Formula, Space group, Case, Functional, Remark, Result
Sc-doped tetragonal (P42/nmc) HfO2 with Sc on 12.5% of cation sites and compensating vacancies on 3.12% of O sites, -, "epitaxially strained to the (001) plane of the polar phase at 0% biaxial strain, in its own lowest-energy orientation, single Hf28Sc4O62 SQS", HSE06 on r2SCAN+rVV10 geometries, "not checked against measurements; the tetragonal cell is distorted, and is tetragonal only on average", "top of the occupied states relative to that of the polar orthorhombic Pca2_1 film, anion-aligned -0.07 eV; CBM relative to the polar Pca21 film's CBM, anion-aligned 0.42 eV"
Pd diffusion in bulk Cu, -, -, DFT (r2SCAN), this method missed its lab check, overall diffusion activation energy (migration plus any defect formation) 2.07 eV
"bare cubic TaN(100), distorted", -, "surface Ta atom (bonded to 5 N, and to C of the adsorbate; 0.4 Å below the adsorbate-free surface's top heavy atom; one of 2 alike) beside reacted CF3 (split into CF2 (on Ta) and F (on Ta)), coverage 0.65 per nm²", r2SCAN ΔSCF on r2SCAN+rVV10 geometries, "its lab check passed, but had no case like this; the thin slab distorts; the surface is metastable, as it has a lower form; the slab is probably too thin, so it may be 0.4 eV off; its calibration, in a metal, may not carry over; other products may be lower", Ta 4f7/2 core-level binding energy relative to EF (calibrated against one experimental peak) 23.54 eV
the reaction Al(C2H5)2(acac)* → Al(C2H5)2* + acac* on Al/Ru-terminated RuAl(110), -, acac: acetylacetonate, harmonic transition-state theory on r2SCAN+rVV10//rev-vdW-DF2, the same calculation in rev-vdW-DF2 missed its lab check on barriers; the slab's lower magnetic state isn't used, "log10 of the forward rate coefficient in s⁻¹ at 200 °C 6.9; log10 of the forward rate coefficient in s⁻¹ at 300 °C 8.1; log10 of the forward rate coefficient in s⁻¹ at 400 °C 8.9; log10 kb (s⁻¹ per site, unit coverages) at 300 °C 11.8; log10 of the reaction probability per incident gas molecule at 300 °C 0.0"
"H-containing amorphous SiOCN (11 at.% H, simulated as Si40O40N18C10H14)", -, "reaction Si-N + CH3OH → Si-OCH3 + H-N of one molecule with one Si-N bond, single bond of length 1.72 Å chosen for a low saddle-point energy, nearest neighbours 1 O and 3 N for the attacked Si, 1 H and 2 Si for the leaving N, angles to the bond at the latter 116° and 116°", transition-state theory on r2SCAN+rVV10, not checked against measurements; the glass is a bond-switching model; the attacked bond doesn't fully break; no tunnelling or back reaction, "common logarithm of the preexponential factor A in s⁻¹ (T = 25 °C, zero-point contribution included) 14.4; log10(k/s⁻¹) at 400 °C, with the molecule already next to the bond 5.6; log10(r/s⁻¹) for the per-bond rate r at 400 °C and an equilibrium gas pressure of 1 bar 4.1; common logarithm of the preexponential factor A in s⁻¹ (T = 400 °C, zero-point contribution included) 13.5; log10(k/s⁻¹) at 900 °C, with the molecule already next to the bond 8.6; log10(r/s⁻¹) for the per-bond rate r at 900 °C and an equilibrium gas pressure of 1 bar 4.5"
Ag monomer at a close-packed step on Ni(100), -, -, RPBE, the same calculation in r2SCAN+rVV10 missed its lab check on barriers, "terrace migration energy for hopping, upper terrace 0.315 eV; edge-diffusion activation barrier at the lower step edge (hop mechanism) 0.162 eV; E_hop for descent over the step (from the upper edge) 0.482 eV; Ehrlich–Schwoebel barrier for hopping (step-descent saddle energy minus terrace saddle energy) 0.155 eV; Ea for step descent by exchange (initial state at the upper step edge) 1.049 eV; additional step-edge barrier for exchange descent, taken as descent saddle energy minus terrace saddle energy 0.723 eV"
"initially bare Si(100), with buckled dimers (p(2×2)), then modified (added HCl: 0.8 per nm²)", -, "recoil ejection of H from the surface, kick along the outward normal to the H atom, which has 1 H-Si bond to the surface and lies 0.49 Å below the highest atom, 1.18 nm² cell at 0 K", RPBE on r2SCAN geometries, the same calculation in r2SCAN missed its lab check on differences between elements' cohesive energies, "unrelaxed binding energy of H (cost of removal as a neutral atom, all atoms fixed) 3.32 eV"
"(0001)-oriented wurtzite-phase ZnO, surface-hydroxylated to 5.6 bridging OH groups/nm²", -, "N atom (in H3N2; bonded to H and N, and to 2 Zn of the surface) of the adsorbed product of the step OH* + N2H4 → NHNH2* + H2O, adsorbate coverage of 0.92 per nm²", r2SCAN ΔSCF on r2SCAN+rVV10 geometries, the slab has an unscreened polarization field; the slab's own field lowers the top's lines by roughly 0.2 eV against the substrate's; the product may have lower forms, binding energy Eb of the nitrogen 1s level with respect to the vacuum level of the surface without adsorbates (calibrated to one measured line) 402.11 eV
amorphous Ga2O3, -, "O atom (neighbours Ga at 1.81 Å (which has 4 O), Ga at 1.94 Å (6 O), Ga at 2.00 Å (6 O)), defect-free, quenched sample 5, 1 eV broadening, energy scale calibrated to ZnO's measured peak", r2SCAN with a full core hole, not checked against measurements; a learned potential made the glass, "σ_peak (O K-edge absorption, 1st of 3 peaks) 0.89 Mb; O K-edge XANES peak height (absolute cross section, 2nd of 3 peaks) 1.12 Mb; σ_peak (O K-edge XAS, peak 3 of 3) 0.44 Mb"
bilayer of SnSSe (S-Sn-Se from the bottom) on SnSSe (Se-Sn-S from the bottom) in AcB AcB stacking, -, "site letters run upward through the stack, cations lowercase and anions uppercase", DFT-LDA, not checked against measurements, energy relative to AcB CbA stacking -37.56 meV per unit cell; vertical separation between the closest atomic planes of neighboring layers 2.617 Å; ω_shear (rigid layers) 24.9 cm⁻¹; rigid-layer breathing mode frequency 30.5 cm⁻¹
"rhodium (111) surface, bare before adsorption, with 24.1 × 10¹⁴ H atoms/cm² adsorbed", -, 0.75 nm² supercell, r2SCAN+rVV10, "a rebuilt layer, which a real surface needn't reach; from a provisional projection; r2SCAN+rVV10's magnetism here may be an artefact", "⟨ICOHP⟩ of intact Rh–Rh back bonds, before modification, surface Rh sites taking up 3 added H -1.26 eV; final-state average ICOHP of the unbroken back bonds to Rh of surface Rh atoms having 3 added H neighbours -1.07 eV"
diamond (C), -, "As–vacancy pair (As_C–Vac_C), N↑ − N↓ equivalent to 1 μB at q = 0 and 0 μB at q = -1", DFT (r2SCAN), such energies were too low in their lab check, "photon energy of vertical emission on electron capture at charge 0, if radiative 3.30 eV; vertical photoionization energy for electron emission from charge state -1 3.40 eV; vertical emission energy for recombination of a valence band hole with the defect in charge state -1 0.96 eV; vertical photoionization energy for hole emission from charge state 0 1.05 eV"
transition state of the gas-phase silylation Ir(hfac)(CO)2 + Si2H6 → Ir(SiH3)(CO)2 + SiH3OC(CF3)(CHC(CF3)(O)), -, "singlet path, step 2 of 2; hfac: hexafluoroacetylacetonate", ωB97X-D3(BJ), -, "iridium–oxygen distance for the bond that the reaction cleaves 2.15 Å; Ir-O Mayer bond order (bond broken by the reaction) 0.31; internuclear distance R(Si-Si) of the bond that undergoes scission 3.25 Å; MBO(Si–Si), bond broken by the reaction 0.08; d(Ir–Si) for the bond formed by the reaction 2.41 Å; iridium-silicon bond order from Mayer analysis for the bond that the reaction forms 0.84"
theta-Al2O3, -, "Hf–H defect pair (Hf_Al–H_i), charge +1, spin 1/2, on the Al site with 6 O at a mean 1.93 Å, about Cs symmetry, nucleus: H with 1 O at 1.09 Å and 1 Hf at 2.48 Å, part of the defect and with the most spin", hybrid DFT (HSE06), this charge is never the stable one, ¹H A-tensor principal component of least magnitude 101 MHz; intermediate-magnitude principal value of the ¹H hyperfine tensor 109 MHz; largest-magnitude eigenvalue of A(¹H) 184 MHz
reaction Ru(hfac)2(CO)2* → Ru(hfac)2(CO)* + CO* on Ru(0001) precovered with 3.8 CO per nm², -, "1.59 nm² cell, hfac: hexafluoroacetylacetonate", harmonic transition-state theory on rev-vdW-DF2, "this method missed its lab check on clean surfaces' barriers; any barrier to entering the layer is left out; may be too fast, as any rise to the separated fragments isn't counted", "common logarithm of the reaction probability per surface collision from the gas phase at 300 °C, layer blocking not included 0.0"
bare Ir(111) slab, -, "surface Ir atom (bonded to 9 Ir, and to Si of the adsorbate; 0.1 Å above the adsorbate-free surface's top heavy atom) beside intact adsorbed SiH3, adsorbate coverage of 0.98 per nm²", r2SCAN on r2SCAN+rVV10 geometries, "at best metastable, as a reacted form is lower", "net Bader charge of the iridium atom in the ground state -0.57 e; Bader charge on core-ionised Ir, counting the hole's positive charge -0.69 e"
"(Li, Hf) co-doped layered hexagonal GaN with 2.08% Li and 4.17% Hf on the cation sites, layers held flat", -, "zero stress, one Ga45Hf2LiN48 special quasirandom structure (SQS)", HSE06 on r2SCAN+rVV10 geometries, not checked against measurements, "VBM relative to wurtzite, aligned at the anions 0.18 eV; conduction band minimum relative to that of the wurtzite phase, anion-aligned -0.01 eV"
gaseous Mg(OAc)2, -, name: bis(acetato)magnesium, binary-encounter-Bethe (BEB) theory on G0W0 levels//ωB97X-D3(BJ), not checked against measurements, E(σ_max) for electron-impact ionization 86 eV
Si30B8O72 glass (a borosilicate with cation ratio B:Si = 4:15), -, "reaction B-O + HCl → B-Cl + H-O of one molecule with one B-O bond, for cleavage of one typical 1.36 Å bond between the B under attack (bound to 3 O) and the departing O (bound to 1 B and 1 Si, bond angle 143°)", r2SCAN+rVV10, the glass is a bond-switching model; the highest of 2 saddles, calculated HOMO–LUMO gap of the transition-state cell at Γ 5.24 eV
Ru2Al3, I4/mmm, "He interstitial defect (He_i), lowest-energy site, relative to He gas", r2SCAN+rVV10 on rescaled r2SCAN geometries, not checked against measurements, energy of solution ΔE_sol (ZPE not included) 4.31 eV; solution energy with zero-point vibrational energy (ZPVE) evaluated at the r2SCAN level 4.41 eV
anatase (TiO2), -, "Mg–H defect pair (Mg_Ti–H_i), charge 0, spin 1/2, about Cs symmetry, nucleus: Ti with 6 O at 1.84 to 2.06 Å, 2.06 Å from the atom with the most spin, the lower in isotropic coupling's size of 2 such", DD-PBE0 on HSE06 geometries, this charge is never the stable one, isotropic hyperfine parameter a for ⁴⁷Ti 3.06 MHz; dipolar hyperfine constant T for ⁴⁷Ti (A∥ = a_iso + 2T) -0.18 MHz; quadrupole coupling constant eQV_zz/h for titanium-47 16.4 MHz; Voronoi atomic spin population ρ -0.023 electrons
Ge, Fd-3m, "Pt on Ge's site at the 30° Shockley partial, Burgers vector 1/6⟨112⟩, line along ⟨110⟩, glide plane (111), core structure: glide set, with its core atoms paired along the line, one defect per 16.1 Å of line", DFT (r2SCAN), this method missed its lab check in Si, binding energy to the dislocation (positive = attractive) at a Fermi level 0.09 eV above the VBM 0.92 eV; binding energy to the dislocation (positive = attractive) at a Fermi level 0.23 eV above the VBM 0.98 eV
(101)-oriented α-cristobalite SiO2 with surface concentrations of 2.4 × 10¹⁴ OSi(CH3)3/cm² and 2.4 × 10¹⁴ OH/cm², -, "C atom (in C5H5F3O2; bonded to 3 F and C) of reacted trifluoroacetylacetone (enol) (turned into C6H8F3O2 (with CH3 from the slab, on Si)), adsorbate coverage of 0.61 per nm²", HSE06 ΔSCF on r2SCAN+rVV10 geometries, "its lab check passed, but had no case like this; one of several forms of this termination; other products may be lower", binding energy Eb of the carbon 1s level with respect to the vacuum level of the surface without adsorbates (calibrated to one measured line) 296.93 eV
solid Fe(C5H4Br)2 (C5H4Br has SMILES Brc1ccc[cH-]1), -, "molecular crystal, P21, Z = 2 (primitive cell)", rev-vdW-DF2, -, mean Fe–C bond distance 2.035 Å; shortest intermolecular C···H distance 2.62 Å; closest approach of hydrogen atoms in different molecules 2.18 Å; shortest intermolecular Br···C distance 3.43 Å